Calculated properties

According to HSE06 on r2SCAN geometries, an O atom (bonded to 3 In and 1 Zn at 1.95 to 2.59 Å) in amorphous indium zinc oxide with an atomic In:Zn ratio of 1:2 (quenched sample no. 4, free of defects) (remark: such values missed their lab check; a learned potential made the glass) has a ¹⁷O NMR quadrupolar coupling parameter C_Q of 4.16 MHz.
At the optB86b-vdW on r2SCAN geometries level, Cr at the Si position (Cr_Si) in TiSi2 in No. 70 shows a local magnetic moment on Cr of 1.26 μ_B.
At the ωB97M-V/SMD//B3LYP-D4 level, the second saddle point along the reaction coordinate for In–As cleavage by OH⁻ in water (InAs modeled as an In(OH)2(H2O)-AsH2 cluster) (4 further explicit waters, etchant at 1 mol/L, hydrolysis; at this point: H transfer) shows an In–As(leaving group) Wiberg bond index of 0.05, a partial charge on the central In from IAO population analysis of 1.55 e and an IAO partial charge of the leaving arsenic atom of -0.37 e.
According to rev-vdW-DF2, N2H4 adsorbed on the (10-15) face of ruthenium with an existing adlayer of 1.8 EtCp/nm² (lateral cell area: 1.69 nm²) (remark: this method missed its lab check on clean surfaces; the clean surface's cell may differ in width) has an E_ads − E_ads(clean surface), positive if weaker of 0.58 eV.
At the optB88-vdW on rev-vdW-DF2 geometries level, an ordered monolayer of the carboxylic acid C13H10O2 (R-COOH → RCOO* + ½ H2, R = biphenyl-4-yl) on clean Rh(111) (molecular coverage 4.02 nm⁻², 2 per periodic cell) (remark: not checked against measurements) shows a grafting energy per molecule from the vapour onto the ungrafted surface (favourable when negative) of -1.82 eV.
At the hybrid DFT (HSE06) level, Ti on Mg's site next to a vacancy of O in MgO in Fm-3m (charge +1, spin 1/2, about C2v symmetry, nucleus: O with 1 Ti at 2.10 Å and 5 Mg at 2.11 to 2.13 Å, 2.1 Å from the atom with the most spin, mean of 2 alike) shows a smallest-magnitude principal value of the ¹⁷O hyperfine tensor of 3.52 MHz, an intermediate-magnitude principal value of the ¹⁷O hyperfine tensor of 3.87 MHz, a ¹⁷O principal hyperfine coupling constant (largest in magnitude) of -12.5 MHz and a core correction A_1c to the ¹⁷O Fermi-contact hyperfine coupling of 3.05 MHz.
According to DFT (r2SCAN), Cu at the coherent interface of Rh(111) with Ru(0001) (one solute atom per 0.75 nm², matched at 1:1 surface cells, rotated by 0°, Ru strained by -0.6% and -0.6%) (remark: this method missed its lab check; an idealized interface, with no sites tried inside the Ru; the host has moments that may be an artifact; the conductor would break within itself first) has a ΔW_sep per solute atom (Rice-Wang), solute on the Ru fracture surface, negative for embrittlement of 0.25 eV and a change in work of separation per unit area (solute on the Ru fracture surface) of 0.05 J/m2.
According to r2SCAN molecular dynamics, one impact of a neutral 5 eV O atom on reconstructed β-Si3N4(0001) surface, free of adsorbates (normally incident, aimed 1.78 Å from N at depth 0.8 Å and 0.46 Å from Si at depth 1.9 Å, substrate temperature 0 K, depths relative to the highest substrate atom, negative above it) (remark: one trajectory, not a mean) has an instantaneous penetration depth of the projectile at 54.7 fs of -0.13 Å, an instantaneous penetration depth of the projectile at 68.2 fs of -0.42 Å, an instantaneous penetration depth of the projectile at 82.1 fs of -0.63 Å, an instantaneous penetration depth of the projectile at 103.3 fs of -0.32 Å, an instantaneous penetration depth of the projectile at 165 fs of -0.12 Å and an instantaneous penetration depth of the projectile at 207.1 fs of -0.24 Å.
According to DFT (PBEsol), Mn6 cluster on Pt(111) (lowest-energy geometry found, no chemical reaction with the support) (remark: the same calculation in r2SCAN+rVV10 missed its lab check) has a binding energy per atom relative to isolated adatoms (positive = bound) of 0.00 eV, a detachment energy of one atom to an isolated adatom of 0.00 eV, a cluster binding energy per atom with respect to atoms in vacuum (> 0 if bound) of 4.37 eV, a fragmentation energy into adsorbed clusters of 4 and 2 atoms of 0.14 eV and a fragmentation energy into adsorbed clusters of 3 and 3 atoms of 0.04 eV.
At the hybrid DFT (HSE06) level, a complex of N at the O position and Zr at the La position (N_O–Zr_La) in hexagonal La2O3 (charge +1, spin 1/2, on the O site with 6 La at a mean 2.73 Å, about C1 symmetry, nucleus: La with 6 O at 2.36 to 2.76 Å and 1 N at 2.81 Å, 2.81 Å from the atom with the most spin) (remark: this charge is never the stable one; the isotropic part lacks core polarization) shows a lanthanum-139 principal hyperfine constant closest to zero of 3.69 MHz, an intermediate-magnitude principal value of the ¹³⁹La hyperfine tensor of 4.33 MHz and an eigenvalue of the ¹³⁹La hyperfine interaction tensor with the largest absolute value of 46.0 MHz.
According to rev-vdW-DF2, SiH3SiH2(ads) on Si-precovered Mo(321) with an Si areal density of 5.4 × 10^14 cm⁻² (lateral cell area: 1.11 nm²) (remark: this method missed its lab check on clean surfaces; a bond is so stretched that an adsorbate may be little more than its pieces; an adsorbate has partly split; an adsorbed state may be short-lived; the clean surface was searched harder than the layer) has an E_ads − E_ads(clean surface), positive if weaker of 0.44 eV.
According to DFT (r2SCAN), an O atom (bonded to 1 In, 1 Ga and 1 Zn at 1.79 to 2.10 Å) in non-crystalline In–Ga–Zn oxide with [In]:[Ga]:[Zn] = 1:3:6 (quenched sample no. 7, free of defects) (remark: such values missed their lab check; a learned potential made the glass) has a ¹⁷O NMR quadrupolar coupling parameter C_Q of 4.91 MHz and a η (EFG) of 0.28.
According to rev-vdW-DF2, the band of the O-H stretch of weakly hydrogen-bonded OH bonded to Si (the higher in wavenumber of 2 such; 2 modes per cell) at the reacting site before the step O-H* + SiMe3(OEt) → O-SiMe2(OEt)* + CH4 on alpha-cristobalite SiO2 (101) surface carrying 4.9 × 10¹⁴ single silanols/cm² (A_cell = 1.6 nm²) (remark: not checked against measurements) has an infrared intensity I_⊥ (per cell, field perpendicular to the surface plane) of 5.0 km/mol.
According to ωB97X-D3(BJ), the gas-phase oxidative addition Ir(EtCp)(CO) + CH4 → IrH(EtCp)(CH3)(CO) has a Hirshfeld charge at the Ir center of the product of 0.13 e.
According to ωB97M-V//ωB97X-D3(BJ), the gas-phase ligand exchange ZrCl4 + GeH4 → ZrHCl3 + GeH3Cl (remark: not checked against measurements) has an enthalpy of activation at 298 K (singlet pathway, from separated reactants) of 139.0 kJ mol⁻¹.
At the DFT (r2SCAN) level, P on N's site at the threading mixed (a+c) dislocation in AlN in P63mc (Burgers vector 1/3⟨11-23⟩, line along [0001], glide plane (1-100), lowest core structure found, one defect per 10.0 Å of line) (remark: this method missed its lab check in Si; may not be converged with the cell's size) shows a defect–dislocation interaction energy at defect charge q = 0, with attraction counted as positive of 2.81 eV and a defect–dislocation interaction energy at defect charge q = +1, with attraction counted as positive of 4.27 eV.
At the hybrid DFT (HSE06) level, interstitial Pt in wurtzite GaN in P63mc (charge +1, spin 1/2, about C1 symmetry, nucleus: N with 3 Ga at 1.90 to 2.10 Å and 1 Pt at 1.95 Å, 1.95 Å from the atom with the most spin) shows a nitrogen-14 hyperfine interaction tensor eigenvalue closest to zero of -2.79 MHz, a principal component of A(¹⁴N) with the second-largest magnitude of -3.25 MHz, a ¹⁴N HFC tensor principal value of greatest magnitude of 45.8 MHz and a core contribution to A_iso(¹⁴N) of -16.6 MHz.
At the LAK ΔSCF on r2SCAN geometries level, an O atom (neighbours Ga at 1.82 Å (which has 4 O), Ga at 1.91 Å (5 O), Ga at 2.01 Å (6 O)) in amorphous gallium zinc oxide with an atomic Ga:Zn ratio of 5:1 (quenched sample no. 7, free of defects) (remark: not checked against measurements; a learned potential made the glass) shows an O 1s chemical shift in binding energy, referenced to the average of all O sites in the defect-free film of -0.54 eV.
According to PBEsol on HSE06 geometries, a complex of C at the O position and F at the O position (C_O–F_O) in alpha-Al2O3 (charge +1, spin 1, about C1 symmetry, nucleus: C with 4 Al at 1.93 to 2.10 Å, part of the defect and with the most spin) (remark: the ground state is unsure) has an isotropic ¹³C hyperfine coupling constant of 28.2 MHz, an axial component b of the carbon-13 hyperfine tensor (A∥ = a + 2b) of -31.9 MHz and a N↑ − N↓ in the atom's Voronoi cell of 1.340 electrons.
According to LAK ΔSCF on r2SCAN geometries, a Ga atom (with a share of the trapped electrons; neighbours O at 1.89, 1.90 and 1.90 Å; nearest metal Zn at 2.65 Å; 2.68 Å from the defect) at interstitial H (charge -1; as a hydroxyl; nearest metals In at 2.6 Å, In at 2.6 Å, Ga at 2.7 Å, In at 2.7 Å and Ga at 3.0 Å) in non-crystalline In–Ga–Zn oxide with [In]:[Ga]:[Zn] = 3:2:1 (remark: not checked against measurements; a learned potential made the glass; it may ionize in a larger cell; metals trap two of the electrons, and in HSE06 such forms are almost never as stable as charge +1; without the cell's charged background, about 0.2 eV higher per unit of positive charge) has a Ga 2p chemical shift in binding energy, referenced to the average of all Ga sites in the defect-free film of -1.41 eV.
At the DD-PBE0 level, an O vacancy in amorphous In-Ga-Zn oxide (In:Ga:Zn = 5:1:3) (mean over samples) (remark: a learned potential made the glass; not checked against measurements; some of its traps are shallow in r2SCAN, and may ionise in a larger cell) shows an energy of the conduction band minimum relative to the (+2/0) transition level, between each charge state's most favourable site of -0.19 eV.
At the DFT (r2SCAN) level, an O atom (bonded to 2 In and 2 Zn; 2.44 Å from the defect) at an O vacancy with one H 2.6 Å away (charge -1; as H on metal; the missing O was bonded to 3 In and 1 Zn; the metals nearest to the vacant site are In at 1.8 Å, Zn at 2.3 Å, In at 2.3 Å, In at 2.6 Å and Zn at 2.8 Å) in non-crystalline In–Ga–Zn oxide with [In]:[Ga]:[Zn] = 2:1:3 (remark: not checked against measurements; a learned potential made the glass; it may ionize in a larger cell; metals trap two of the electrons, and in HSE06 such forms are almost never as stable as charge +1; without the cell's charged background, about 0.2 eV higher per unit of positive charge; with the core hole its sign may differ) shows an O 1s XPS binding energy shift (initial-state approximation) referenced to the mean of all O sites in the defect-free film of -0.04 eV and an initial-state contribution to the O 1s binding energy shift, referenced to the same atom with no defect present of -0.05 eV.
According to r2SCAN+rVV10//rev-vdW-DF2, CH3(ads) on Al3Ta(110) with Al termination and a precoverage of 17.2 Al/nm² (lateral cell area: 1.4 nm²) (remark: the same calculation in rev-vdW-DF2 missed its lab check on clean surfaces; the surface itself rearranges) has an adsorption energy E_ads (negative = bound) of -1.55 eV and an E_ads − E_ads(clean surface), positive if weaker of 0.38 eV.
According to r2SCAN+rVV10//rev-vdW-DF2, CH3CHCH2N(CH3)CH3(ads) → CH3N(CH3)CH2CHCH2(ads) + H(ads) on Al/Cu-terminated θ-CuAl2(101) (remark: the same calculation in rev-vdW-DF2 missed its lab check) has a transition-state energy relative to the adsorbed reactant of 1.52 eV.